First-principles data

HSE06 gives Cu2HgSnTe4 (space group I-42m) a theoretical smallest direct gap of 0.368 eV.
rev-vdW-DF2 gives MgGeO₃ (space group P2₁/m) a hole mass (harmonic mean over directions) of 3.704 m_e, a shear modulus (Hill average) of 28.24 GPa, a Young's modulus (Hill average) of 73.31 GPa and a Poisson's ratio (Hill average) of 0.298.
PET-OMat-S (machine-learned potential) predicts that TiNbGeC (space group P6̄m2) has a bulk modulus of 173 GPa.
HSE06 predicts that Sr₃ZnN₂O (space group P4/mmm) has a density of 4.771 g/cm³, a lattice constant a of 3.802 Å and a mean distance from the Sr site to its first shell of neighbours of 2.656 Å.
LDA predicts that InAl₂AsBi₂ (space group P3m1) (constrained to the InAl₂AsSb₂ lattice) has a density of states within about 0.2 eV of the Fermi level of 0.073 states/eV per atom.
SevenNet-l3i5 (machine-learned potential) gives Ba3Hf3Sb5P (space group Cm) a volume of 31.3 Å³ per atom.
WC gives BaFe₂PAs (space group I4mm) (remark: doubtful: it includes the strain energy of another functional's geometry) a formation energy of -0.74 eV per atom.
B1WC gives Li₃PS₄ (space group P4̄3m) a theoretical smallest direct gap of 4.444 eV.
HSE06 predicts that GaNbO₄ (space group I4̄) (remark: doubtful: it includes the strain energy of another functional's geometry) has an energy relative to the C2/m structure of 41.40 meV/atom.
PET-OMat-S+D3(BJ) (machine-learned potential) gives antiferroelectric KCN (+4.5% [001]/[100] shear strain) an energy relative to the unstrained cell of 0.851 meV/atom and a shear stress of 0.283 GPa.
rVV10 gives stibnite-type Bi₂S₃ (+1.2% [010]/[100] shear strain) a lowest optical phonon at the zone centre (negative if imaginary) of 16.66 cm⁻¹.
r2SCAN gives ScAgSeTe (space group R-3m) (at 1.5 GPa) a volume of 24.3 Å³ per atom.
RPA@r2SCAN predicts that LiNbRhIn (space group F4̄3m) has a formation energy of -0.42 eV per atom.
r2SCAN predicts that Pd2CuZn6 (space group P-62m) has a phonon-limited resistivity at 300 K of 7.9 μΩ cm.
DD-r2SCANH gives Al₂Sn₃SiO₁₁ (space group P1) a theoretical band gap of 4.24 eV.
OFR2 gives SrCaLa₄In₂N₂ (space group I4/mmm) a volume of 26.1 Å³ per atom.